O-terminated TiN(111) with 1 ML O on the sites of the next N layer and H on 1/3 of the O atoms, inhibitor layer of 3-hexyne (bound by hexyne + H* → C6H11*), 1.62 nm² surface unit cell
functional: optB88-vdW//r2SCAN+rVV10
remark: r2SCAN+rVV10 missed its lab check on layers' densities and losses
maximum coverage before sites run out or added molecules gain over 0.5 eV less than the first: 3.1 molecules per nm²

bare c-TaN(100) (distorted), inhibitor layer of pyridine (bound by pyridine → C5H4N* + ½ H2), 1.54 nm² surface unit cell
functional: RPBE//r2SCAN+rVV10
remark: r2SCAN+rVV10 missed its lab check on layers' densities and losses; its electronic state is in doubt; r2SCAN+rVV10's magnetism here may be an artefact
maximum coverage before sites run out or added molecules gain over 1.5 eV less than the first: 3.9 molecules per nm²

clean NiAl (110) facet, inhibitor layer of butanethiol (bound by BuSH → C4H9S* + ½ H2), 0.92 nm² surface unit cell
functional: optB88-vdW//r2SCAN+rVV10
remark: r2SCAN+rVV10 missed its lab check on layers' densities and losses
maximum coverage before sites run out or added molecules gain over 0.9 eV less than the first: 6.5 molecules per nm²

hydroxylated m-HfO2(-111) (2.3 terminal OH/nm², 2.3 bridging OH/nm²), inhibitor layer of (dimethylamino)trimethylsilane (bound by SiMe3(NMe2) + H* → SiC3H9* + C2H7N), 1.31 nm² surface unit cell
functional: optB88-vdW//r2SCAN+rVV10
remark: r2SCAN+rVV10 missed its lab check on layers' densities and losses
maximum coverage before sites run out or added molecules gain over 0.5 eV less than the first: 3.1 molecules per nm²

bare Cu(111), inhibitor layer of CF3C2H4SH (bound by CF3C2H4SH → C3H4SF3* + ½ H2), 1.48 nm² cell
functional: r2SCAN+rVV10
remark: this method missed its lab check on layers' densities and losses
maximum coverage before sites run out or added molecules gain over 0.9 eV less than the first: 6.1 molecules per nm²

W(110), with half a layer of O in threefold hollows (2×1), inhibitor layer of butanethiol (bound by BuSH → C4H9S* + ½ H2), 1.70 nm² cell
functional: rev-vdW-DF2//r2SCAN+rVV10
remark: r2SCAN+rVV10 missed its lab check on layers' densities and losses
maximum coverage before sites run out or added molecules gain over 1.3 eV less than the first: 5.3 molecules per nm²

model Ru native oxide: disordered RuO2 overlayer on Ru(0001), 3.8 OH per nm², inhibitor layer of pyridine (bound by pyridine → pyridine*), 1.57 nm² surface unit cell
functional: rev-vdW-DF2//r2SCAN+rVV10
remark: r2SCAN+rVV10 missed its lab check on layers' densities and losses; its electronic state is in doubt; one more molecule would fit; one patch of a glass that a learned potential made
maximum coverage before sites run out or added molecules gain over 0.5 eV less than the first: 1.9 molecules per nm²

a-Ta2O5 (4.7 OH/nm²), inhibitor layer of (dimethylamino)trimethylsilane (bound by SiMe3(NMe2) + H* → SiC3H9* + C2H7N), 1.27 nm² surface unit cell
functional: HSE06-D3(BJ)//r2SCAN+rVV10
remark: r2SCAN+rVV10 missed its lab check on layers' densities and losses; one patch of a glass that a learned potential made; the slab has a lower form
maximum coverage before sites run out or added molecules gain over 0.7 eV less than the first: 3.9 molecules per nm²

bare Rh(111) surface, inhibitor layer of (dimethylamino)trimethylsilane (bound by SiMe3(NMe2) → SiC5H14N* + ½ H2), 0.99 nm² surface unit cell
functional: optB88-vdW//r2SCAN+rVV10
remark: r2SCAN+rVV10 missed its lab check on layers' densities and losses; its electronic state is in doubt
maximum coverage before sites run out or added molecules gain over 1.0 eV less than the first: 2.0 molecules per nm²

bare Mo(110) surface, inhibitor layer of (dimethylamino)dimethyl(3,3,3-trifluoropropyl)silane (bound by SiMe2(C2H4CF3)(NMe2) → SiC7H15NF3* + ½ H2), 1.54 nm² surface unit cell
functional: r2SCAN+rVV10
remark: this method missed its lab check on layers' densities and losses
maximum coverage before sites run out or added molecules gain over 1.1 eV less than the first: 2.0 molecules per nm²

bare Ru(0001) surface, inhibitor layer of (tert-butyl)(dimethylamino)dimethylsilane (bound by SiMe2(tBu)(NMe2) → SiC8H20N* + ½ H2), 1.57 nm² surface unit cell
functional: r2SCAN+rVV10
remark: this method missed its lab check on layers' densities and losses
maximum coverage before sites run out or added molecules gain over 1.1 eV less than the first: 1.9 molecules per nm²

Si0.5Ge0.5(100), with OH on each dimer's Si and H on its Ge, on alternate sides of the row, inhibitor layer of aniline (bound by aniline → C6H6N* + H*, opening a bond of the surface), 1.22 nm² cell
functional: ωB97M-V//r2SCAN+rVV10
remark: r2SCAN+rVV10 missed its lab check on layers' densities and losses; this layer may not form
maximum coverage before sites run out or added molecules gain over 0.6 eV less than the first: 3.3 molecules per nm²

pristine tetragonal W2N(001) adopting the β-Mo2N structure, inhibitor layer of (dimethylamino)trimethylsilane (bound by SiMe3(NMe2) → SiC5H14N* + ½ H2), 1.46 nm² surface unit cell
functional: rev-vdW-DF2//r2SCAN+rVV10
remark: r2SCAN+rVV10 missed its lab check on layers' densities and losses; its electronic state is in doubt; the slab has a lower form
maximum coverage before sites run out or added molecules gain over 1.3 eV less than the first: 2.0 molecules per nm²

bare Ta(110) surface, inhibitor layer of butanethiol (bound by BuSH → C4H9S* + ½ H2), 1.23 nm² surface unit cell
functional: RPBE//r2SCAN+rVV10
remark: r2SCAN+rVV10 missed its lab check on layers' densities and losses
maximum coverage before sites run out or added molecules gain over 2.0 eV less than the first: 4.1 molecules per nm²